r²SCAN+rVV10 with HSE06 band edges predicts that the ThOTe(001)/LiF(100) heterointerface has a valence offset (film less substrate) of 4.12 eV and a conduction offset (film less substrate) of -7.19 eV.

r2SCAN predicts that the CuW/SiO2 interface (remark: a learned potential made the glass) has an effective work function of 4.08 eV, a work function of the parted electrode of 4.21 eV and a unrelaxed work of separation of 0.893 J/m².

r²SCAN+rVV10 with HSE06 band edges predicts that the CsO(010)/KInTe2(100) heterointerface has a valence offset (film less substrate) of 0.845 eV and a conduction offset (film less substrate) of 2.46 eV.

r²SCAN+rVV10 with HSE06 band edges gives the SrWO4(112)/Ca2Si(001) heterointerface a valence offset (film less substrate) of -5.32 eV and a conduction offset (film less substrate) of -0.0435 eV.

r²SCAN+rVV10 predicts that I4/mmm Ba4As2O(001) on Fd-3m Si(100) has a shortest distance across of 2.40 Å and an interface dipole of -2.25 eV.

r2SCAN gives the HfLu/ZrO2 interface (remark: a learned potential made the glass; this method failed a lab check: effective work function on HfO₂) an effective work function of 3.61 eV.

r²SCAN+rVV10 gives the NiGe(011)/Ag3PS4(110) interface a shortest distance across of 2.33 Å and an interface dipole of -0.112 eV.

r2SCAN gives the AlPb/Al2O3 interface (remark: a learned potential made the glass; this method failed a lab check: effective work function on HfO₂) an effective work function of 3.74 eV.